First-principles data

When a slab cut parallel to the (11-20) plane of AuSnAs (slab thickness of about 8 Å, indexed in the ordered cell, Au atoms nearest the surface replaced with Hg) is calculated with PBEsol, the electronic density of states near the Fermi level (within about 0.2 eV) is 0.397 states/eV per atom.
We ran optB86b-vdW on a slab cut parallel to the (10-10) plane of MgIr2Sn2 (slab thickness of about 12 Å, indexed in the ordered cell, Ir atoms nearest the surface replaced with Pt) and found that its electronic density of states near the Fermi level (within about 0.2 eV) is 0.417 states/eV per atom.
When Y4Ga2SnGe3 (space group Cm) is calculated with HSEsol, the electronic density of states near the Fermi level (within about 0.4 eV) is 0.388 states/eV per atom and the mixing energy relative to Y2GaGe2 and Y2GaSn2 in the Immm structure is 18.77 meV/atom.
We ran r²SCAN on Pt4TiSi3 (space group Cmm2) (remark: doubtful: the cells may differ in a second way, such as a distortion that only some of them made, so their differences needn't come from the stated change) and found that its volume per atom is 15 Å^3/atom.
When the neutral point defect Ti(Fe) in Ti2FeRh2CuAl2 (space group P-4m2) (32-atom supercell, referenced to the pure elements) is calculated with PBEsol, the ΔEf is 0.5 eV.
We ran r²SCAN on the point defect Sb(Te) in ordered ZnS0.75Te0.25 (space group Amm2) (1 out of 4) and found that its total magnetic moment per cell is 0.926 μ_B and its largest on-site spin moment is 0.207 μ_B.
We ran r²SCAN on a (100)-oriented Sn2HgS3 surface (space group I4/mmm) (8.1 Å thin film) and found that its VBM depth below vacuum is 5.1 eV.
When a (111)-oriented AuCu3-type YTl3 surface (5.4 Å thin film) is calculated with PET-MAD-S 1.6 (machine-learned potential), the E_surf is 0.7 J m⁻².
When the point defect Na(Al) (1-fold site) in rhombohedral Al4C3 (x_Na = 2.78%) is calculated with r²SCAN (remark: doubtful: the moment doesn't fit the electron count, so bands are partly filled on this k-mesh), the total magnetic moment per cell is 1.777 μ_B and the largest on-site spin moment is 0.464 μ_B.
When TaNbW4Mo10 (space group P4/mmm) is calculated with AM05 (remark: doubtful: it includes the strain energy of another functional's geometry), the ΔEf is -0.1 eV/atom.
We ran HSE06 on MgLa2Pt2Al3 (space group Cm) and found that its electronic density of states near the Fermi level (within about 0.2 eV) is 0.606 states/eV per atom.
We ran HSE06 on a (001)-oriented RbAuBr4 surface (space group P21/c) (8.7 Å thin film) and found that its E_surf is 0.0 J m⁻².
When the (010) surface of Ag2AlTe3 (space group Cc) (19.9 Å film) is calculated with HSE06 (remark: doubtful: it includes the strain energy of another functional's geometry), the E_surf is 0.3 J m⁻².
We ran HSE06 on the (110) surface of MgHgTe2 (space group I-42d) (13.7 Å film) and found that its calculated energy band gap is 2.0 eV.
We ran PBEsol on Fe9Ge (space group C2/m) (remark: without LO-TO splitting) and found that its maximum zone-center phonon frequency (no LO-TO splitting) is 315 1/cm.
When a (10-10)-oriented Ta2NbP3 surface (space group R32) (4.9 Å thin film) is calculated with r²SCAN+SOC (remark: doubtful: it includes the strain energy of another functional's geometry), the E_surf is 2.4 J m⁻².
We ran r²SCAN+D3(BJ) on a 2D sheet of ordered Hf0.5Ti0.5Se2 (space group C2/m) (2 ML) and found that its calculated energy band gap is 0.2 eV.
When the point defect Pt(Ag) in Ag3AsO4 (space group P-43n) (1 out of 12) is calculated with PBEsol, the electronic density of states near the Fermi level (within about 0.4 eV) is 0.057 states/eV per atom.
We ran BEEF-vdW on Pd substituting for Rh in RhTeBr (space group P3m1) (1 in 9) (remark: doubtful) and found that its total magnetic moment per cell is 0.407 μ_B and its largest on-site spin moment is 0.114 μ_B.
We ran r²SCAN on a (110)-oriented BaPdCuGa2 surface (space group P4/nmm) (8.7 Å thin film) and found that its average nearest-neighbor distance is 2.652 Å, its distance between the top and bottom atomic planes of the slab is 6.687 Å and its shortest interatomic distance is 2.433 Å.
We ran r²SCAN+SOC on a (100)-oriented LaAu2Zn2 surface (space group I4/mmm) (8.2 Å thin film) and found that its vacuum work function is 3.7 eV.
When the point defect Pt(Ir) in Mo2Ir3Rh3 (space group P-6m2) (1 out of 9) is calculated with r²SCAN, the cell length a is 5.482 Å, the lattice constant c is 4.370 Å, the mean dopant–neighbour distance over the 12 closest atoms is 2.737 Å and the volume change per atom is 0.307 %.
We ran OFR2 on the point defect Bi(Te) (next to 2 Re and 1 Sn) in Re3SnS4Te4 (space group R3m) (1 out of 16) and found that its electronic density of states near the Fermi level (within about 0.4 eV) is 0.430 states/eV per atom.
We ran HSE06 on the neutral point defect V(As) (9-fold site) in Zr2TiPdNi3As4 (space group P1) (simulation box of 33 atoms) and found that its calculated highest occupied to lowest unoccupied eigenvalue gap is 0.000 eV.
We ran HSE06+D3 on InGa3Te2Se2 (space group Cm) and found that its volume per atom is 29 Å^3/atom.
We ran HSE06 on a (110)-oriented Hf4MnRh3 surface (space group P4/mmm) (4.5 Å thin film) and found that its electronic density of states near the Fermi level (within about 0.2 eV) is 0.484 states/eV per atom, its spin polarization near EF is -24.37 % and its largest on-site spin moment is 3.572 μ_B.
When the (001) surface of Zr5Te4 (space group I4/m) (7.6 Å film) is calculated with PBEsol, the E_surf is 1.3 J m⁻².
When CdZnS2 (space group I-42d) is calculated with LDA, the volume per atom is 21 Å^3/atom.
We ran PBEsol+DMFT on a neutral La vacancy in La2MnZnN (space group P4/mmm) (30-atom cell) and found that its largest persistent d-electron local moment in the paramagnet is 3.555 μ_B and its max. instantaneous d moment is 3.725 μ_B.
We ran HSE06 on a (100)-oriented CaAu2GaAl surface (space group I-4m2) (4.1 Å thin film) and found that its vacuum work function is 3.8 eV.
When Zr3TaSi4C8 (space group P1) is calculated with r²SCAN, the volume per atom is 13 Å^3/atom.
When UAu2Al2 (space group Cmme) is calculated with MS0 (remark: not the ground state), the electronic density of states near the Fermi level (within about 0.2 eV) is 0.815 states/eV per atom, the spin polarization near EF is 33.68 % and the largest on-site spin moment is 2.604 μ_B.